Calculated properties

* AlNiPtAs [No. 31], +1.5% biaxial strain parallel to (001): DFT-PBE longest center-to-vertex distance in the As coordination polyhedron 2.919 angstrom, strain perpendicular to the (001) plane -2.079 %
* In₈P₃As₅ [No. 6], -2% biaxial strain parallel to (001): DFT (r2SCAN) longest center-to-vertex distance in the As coordination polyhedron 2.640 angstrom, strain perpendicular to the (001) plane 1.187 %
* WAs2 [C2/m], -2.4% biaxial strain in the (010) plane: DFT-PBE longest center-to-vertex distance in the As coordination polyhedron 2.970 angstrom, strain perpendicular to the (010) plane 2.189 %
* Y2GaIn2As [Amm2]: DFT-PBE longest center-to-vertex distance in the As coordination polyhedron 3.281 angstrom
* Al₂GaAs₃ [No. 44], pressurized to 4.5 GPa: DFT-PBEsol longest center-to-vertex distance in the As coordination polyhedron 2.415 angstrom, volume change -5.419 %
* Nb₂AsP [No. 7], pressurized to 3 GPa: DFT-PBE longest center-to-vertex distance in the As coordination polyhedron 2.597 angstrom, volume change -1.645 %
* In₅N₂As₃ [No. 5], -0.5% biaxial strain parallel to (001): DFT-PBEsol longest center-to-vertex distance in the As coordination polyhedron 2.643 angstrom, strain perpendicular to the (001) plane 0.492 %
* Nb₈AsP₇ [No. 5], under uniaxial strain of +0.5% in the [100] direction: DFT-PBE longest center-to-vertex distance in the As coordination polyhedron 2.604 angstrom, strain averaged over the two transverse directions -0.111 %
* Al₃PAs₂ [No. 44]: DFT-PBE longest center-to-vertex distance in the As coordination polyhedron 2.480 angstrom
* Al₄PAs₃ [No. 25], +1% biaxial strain parallel to (001): DFT-PBEsol longest center-to-vertex distance in the As coordination polyhedron 2.474 angstrom, strain perpendicular to the (001) plane -1.033 %
* GaIn₂AsSb₂ [No. 31], under uniaxial strain of +2.4% in the [100] direction: DFT-PBEsol longest center-to-vertex distance in the As coordination polyhedron 2.694 angstrom, strain averaged over the two transverse directions -0.660 %
* GaIn₃SbAs₃ [No. 6], -0.75% biaxial strain parallel to (001): DFT-PBE longest center-to-vertex distance in the As coordination polyhedron 2.751 angstrom, strain perpendicular to the (001) plane 0.519 %
* Nb₆AsP₅ [No. 5], under uniaxial strain of +2% in the [100] direction: DFT-PBE longest center-to-vertex distance in the As coordination polyhedron 2.610 angstrom, strain averaged over the two transverse directions -0.477 %
* Ga₃InN₂As₂ [No. 6], pressurized to 12 GPa: DFT-PBE longest center-to-vertex distance in the As coordination polyhedron 2.559 angstrom, volume change -10.65 %
* ThCr2Si2-type BaPd2As2 [I4/mmm], +3.6% biaxial strain in the (001) plane, other dimensions held: DFT-PBEsol (remark: doubtful) longest center-to-vertex distance in the As coordination polyhedron 2.855 angstrom
* AlGa₂As₃ [No. 44], +1% biaxial strain parallel to (001): DFT-PBEsol longest center-to-vertex distance in the As coordination polyhedron 2.468 angstrom, strain perpendicular to the (001) plane -0.947 %
* Ga₃Al₃N₄As₂ [No. 38], pressurized to 5 GPa: DFT-PBEsol longest center-to-vertex distance in the As coordination polyhedron 2.513 angstrom, volume change -4.864 %
* AuCoAs₂S₂ [No. 4], +1.5% biaxial strain parallel to (010): DFT-PBE longest center-to-vertex distance in the As coordination polyhedron 2.665 angstrom, strain perpendicular to the (010) plane -1.102 %
* NaScMn4As4 [C2/m], +2% biaxial strain in the (010) plane: DFT-PBEsol longest center-to-vertex distance in the As coordination polyhedron 3.018 angstrom, strain perpendicular to the (010) plane -2.361 %
* Ga₆PAs₂Sb₃ [No. 6], under uniaxial strain of +1.5% in the [001] direction: DFT-PBE longest center-to-vertex distance in the As coordination polyhedron 2.538 angstrom, strain averaged over the two transverse directions -0.333 %
* GaCuAsCl [No. 24], pressurized to 4 GPa: DFT-PBE longest center-to-vertex distance in the As coordination polyhedron 2.367 angstrom, volume change -8.758 %
* Ga7AlP3As5 [Cm], +1.5% uniaxial strain along [001]: DFT-PBE longest center-to-vertex distance in the As coordination polyhedron 2.507 angstrom, strain averaged over the two transverse directions -0.319 %
* NbAs₂ [No. 12], under uniaxial strain of -0.5% in the [100] direction: DFT-PBEsol longest center-to-vertex distance in the As coordination polyhedron 3.036 angstrom, strain averaged over the two transverse directions 0.109 %
* Mo₃TaAs₄ [No. 36]: DFT (r2SCAN) longest center-to-vertex distance in the As coordination polyhedron 3.048 angstrom
* InGa3As4 [Amm2], +1.5% biaxial strain in the (001) plane: DFT (r2SCAN) longest center-to-vertex distance in the As coordination polyhedron 2.610 angstrom, strain perpendicular to the (001) plane -1.381 %
* Ga₂PAs [No. 31], +1% biaxial strain parallel to (001): DFT-PBEsol longest center-to-vertex distance in the As coordination polyhedron 2.458 angstrom, strain perpendicular to the (001) plane -0.926 %
* Al₅P₄As [No. 44], under uniaxial strain of -2% in the [100] direction: DFT-PBEsol longest center-to-vertex distance in the As coordination polyhedron 2.447 angstrom, strain averaged over the two transverse directions 0.520 %
* Cu₆SbAsSe₈ [No. 38]: DFT (r2SCAN) longest center-to-vertex distance in the As coordination polyhedron 2.484 angstrom
* FeMnAs₂O₆ [No. 8], +0.5% biaxial strain parallel to (001): DFT-PBE longest center-to-vertex distance in the As coordination polyhedron 1.873 angstrom, strain perpendicular to the (001) plane -0.951 %
* AlGa₃As₄ [No. 38]: DFT-PBEsol longest center-to-vertex distance in the As coordination polyhedron 2.466 angstrom
* Ga₈In₂As₅Sb₅ [No. 8], -2% biaxial strain parallel to (001): DFT-PBEsol longest center-to-vertex distance in the As coordination polyhedron 2.606 angstrom, strain perpendicular to the (001) plane 1.462 %
* AlIn₂AsSb₂ [No. 44], -4.5% biaxial strain parallel to (001): DFT-PBE longest center-to-vertex distance in the As coordination polyhedron 2.676 angstrom, strain perpendicular to the (001) plane 4.530 %